Simulation summary

- Sn2Ni5Pt [I4/mmm], Pb at the Sn position, 1 out of 8: GGA-PBEsol ΔE_sub 1.37 eV
- V2BeO6 [C2], N at the O position (site 3 of 3), x_N = 8.33%: DSH calculated largest eigenvalue gap in the neighborhood of the Fermi level 3.643 eV, calculated energy separation between the highest filled and lowest empty states 3.643 eV, net μ_spin per cell 1 μ_B, max. atomic spin moment m_s 0.748 μ_B
- Al6TiSc [P4/mmm], Ga at the Al position (next to 8 Al, 2 Sc and 2 Ti), 1 out of 24: r²SCAN lattice parameter along the a axis 4.022 Å, lattice constant c 8.022 Å, mean dopant–neighbour distance over the 12 closest atoms 2.843 Å, ΔV/V (per-atom volumes) -0.142 %
- Si7C4Ge3 [P1], neutral Si vacancy (site 2 of 7), 28-atom cell, from the pure elements: HSE (remark: doubtful: it includes the strain energy of another functional's geometry) formation energy 1.36 eV
- ordered Mg0.25Cd0.75Te0.125S0.125Se0.75 [P1]: HSE average distance between Te and its 4 nearest neighbours 2.779 Å
- AlLiP2S6 [C2/c], two-dimensional crystal, number of layers: 2: DFT-LDA calculated minimum direct energy gap 2.834 eV
- ordered PbS0.25Se0.75 [P-1], Te at the S position, 1 out of 4: PBEsol0 calculated largest eigenvalue gap in the neighborhood of the Fermi level 1.285 eV, calculated energy separation between the highest filled and lowest empty states 1.285 eV
- KNCO [R3m], (11-20) surface, 10.4 Å thin film: GGA-PBEsol CBM depth below vacuum 1.29 eV
- α-quartz germania [P3121], Cd at the Ge position, 1 out of 9: mBEEF (remark: doubtful: it includes the strain energy of another functional's geometry) ΔE_sub 6.70 eV
- cubic potassium fluorogermanate, (110) surface, 11.6 Å thin film: HSE CBM depth below vacuum 1.67 eV
- AlSc2Y3PN5 [P1], near pair: MS0 calculated energy separation between the highest filled and lowest empty states 0.000 eV
- orthorhombic perovskite ytterbium chromite: PBEsol+SOC (remark: 4f levels left out; 4f moments left out) max. atomic spin moment m_s 2.730 μ_B, max. abs. orbital moment on a single atom 0.029 μ_B; vs expt.: ordered moment = 2.8 μB (for Cr, 4.2 K)
- In4MnMgSe8 [R3m], S at the Se position (next to 3 In and 1 Mg), 1 out of 16: r²SCAN (remark: not the ground state) density of electronic states g(E) within roughly 0.4 eV on either side of the Fermi level 0.098 states/eV per atom, spin polarisation of the electronic states near the Fermi level 93.10 %, net μ_spin per cell 9.973 μ_B, max. atomic spin moment m_s 4.501 μ_B
- ordered BeSn0.5Ge0.5P2 [I-4], Si at the Ge position, 1 out of 4: PET-MAD-S 1.6 (machine-learned potential) ΔE_sub -0.42 eV
- AgTi2 [I4/mmm], Bi at the Ag position, 1 out of 9: DFT-LDA density of electronic states g(E) within roughly 0.4 eV on either side of the Fermi level 0.934 states/eV per atom
- WMo2Cr [F-43m]: GGA-PBEsol lowest optical-branch frequency at the BZ center (negative for an imaginary mode) 184.9 cm^-1
- Y4SiSb2 [I-42d], As at the Sb position, 1 out of 8: r²SCAN ΔE_sub -0.54 eV
- Zn2Y3Si4 [C2/m]: HSE calculated bandgap energy 0.00 eV
- trinickel phosphide (Ni3P) [Cmcm], (001) surface, 16.4 Å thin film: r2SCAN+rVV10 density of electronic states g(E) within roughly 0.2 eV on either side of the Fermi level 0.524 states/eV per atom
- Zn3AuIr2 [P4/mmm]: r²SCAN volume per atom 14.2 A^3/atom
- tungsten telluride (WTe2), S at the Te position in a sheet, 1 out of 24: HLE17 (remark: doubtful) CBM depth below vacuum 4.91 eV
- ordered Cd0.2Hg0.8S0.4Se0.6 [Cm]: HSE (remark: doubtful: it includes the strain energy of another functional's geometry) mixing energy relative to Cd5S2Se3 and Hg5S2Se3 in the Cm structure -3.947 meV per atom
- Te2Se [R3m], sheet, 1 layer: r2SCAN+D4 electron effective mass 0.11 m_e
- Ta2MoVS8 [Pmm2], neutral S-on-Ta antisite (site 1 of 2), 24-atom cell: HSEsol net μ_spin per cell 4.465 μ_B, max. atomic spin moment m_s 1.469 μ_B
- ordered Mg0.125Cd0.875S [P3m1], Hg at the Cd position (site 2 of 3), 1 out of 14: HSE (remark: doubtful: it includes the strain energy of another functional's geometry) ΔE_sub 1.08 eV
- ordered Mg0.25Cd0.75Se0.25Te0.75 [P3m1], (11-20) surface, 4.5 Å thin film: DFT-LDA (remark: doubtful: it includes the strain energy of another functional's geometry) surface energy γ 0.35 J/m²
- orthorhombic yttrium orthoferrite, (100) surface, 11.1 Å thin film: vdW-DF WF 4.19 eV
- Al2Ga5As7 [Imm2], neutral As-on-Ga antisite (site 3 of 3), relative to the pure elements, supercell of 28 atoms: HSE (remark: doubtful: it includes the strain energy of another functional's geometry) formation energy 2.45 eV
- ordered Mg0.5Hg0.5S [Pmc21], (010) surface, 21.0 Å thin film: HSEsol calculated bandgap energy 2.24 eV
- ZnIrSr2 [R3m], (11-20) surface, 6.5 Å thin film: vdW-DF density of electronic states g(E) within roughly 0.2 eV on either side of the Fermi level 0.679 states/eV per atom
- 1T-platinum(IV) sulfide [P-3m1], vanadium at the Pt position, x_V = 11.1%: DFT-LDA max. atomic spin moment m_s 1.292 μ_B
- Zn5LiCu8 [C2/m]: HSE (remark: doubtful: it includes the strain energy of another functional's geometry) mixing energy relative to Cu4Zn3 and Cu4Li3 in the Immm structure -18.88 meV per atom